GGA-PBEsol run on MnPdPt4 in C2/m (remark: not the ground state) finished: magnetic moment per atom = 0.7 μB/atom
HSE run on CsP2H3O6 in P-1, neutral vacant O site (site 2 of 6), 24-atom cell, chemical potentials of the pure elements finished: energy of formation = 3.5 eV
HSE run on K2TeBr4I2 in I4/m, Se replacing Te, 1 out of 4 (remark: doubtful: it includes the strain energy of another functional's geometry) finished: substitutional energy = 1.3 eV
MACE-MPA-0 (machine-learned potential) run on SrMgZn in P-6m2 finished: volume = 29 A^3/atom
HSE run on (010) Sc6IrCo5 surface in Cmmm, 6.6 Å thick film (remark: doubtful: it includes the strain energy of another functional's geometry) finished: E_surf = 1.7 J m⁻²
MVS run on (001) ZnInGa surface in C2/m, 17.9 Å thick film (remark: doubtful: the run may have ended in a false, metastable or unconverged electronic or spin state) finished: N(E) within ~0.2 eV of EF = 0.383 states/eV per atom
r²SCAN run on Y6P3TeSe2 in P-1, Br replacing Se, 1 out of 6 finished: substitutional energy = 1.2 eV
r²SCAN run on (001) LiCaBi surface in Pnma, 12.6 Å thick film finished: CBM depth below vacuum = 2.0 eV
r²SCAN run on fluorite-type PtSn2 in Fm-3m, Nb substituting for Sn, 1 in 16 finished: length of lattice vector a = 6.458 angstrom, mean distance between the dopant and its 4 nearest neighbours = 2.679 angstrom, change in average atomic volume = -1.033 %
PBEsol+DMFT run on Cd11RuTe12 in C2 finished: long-time d-shell moment in the paramagnet (maximum over sites) = 1.668 μ_B, instantaneous d-shell moment (maximum over sites) = 2.006 μ_B
r²SCAN run on (111) NbW surface in Fd-3m, 11.1 Å thick film finished: N(E) within ~0.2 eV of EF = 0.901 states/eV per atom
BEEF-vdW run on FeNiSe4 in C2/m, Mn replacing Ni, 1 out of 6 finished: N(E) within ~0.4 eV of EF = 0.729 states/eV per atom, spin polarization near the Fermi level = -41.64 %, net μ_spin per cell = 11.54 μ_B, largest on-site spin moment = 2.867 μ_B
r²SCAN run on CsFeCl4 in Pnma, neutral vacant Fe site, simulation box of 24 atoms finished: computed largest spacing between adjacent energy levels near the Fermi level = 1.264 eV, computed HOMO-LUMO gap = 1.264 eV
HSE03 run on (010) HgN2 surface in C2/m, 8.7 Å thick film finished: computed min. direct gap = 2.259 eV
r²SCAN run on (100) MnAlGe surface in Pnma, 12.4 Å thick film finished: ⟨dNN⟩ = 2.601 angstrom, film thickness (nucleus to nucleus) = 12.37 angstrom, closest atom–atom distance = 2.546 angstrom
MACE-MPA-0 (machine-learned potential) run on Al2BiSbO8 in Cmmm finished: minimum optical phonon frequency ω_min at the Γ point (imaginary modes negative) = 101.6 1/cm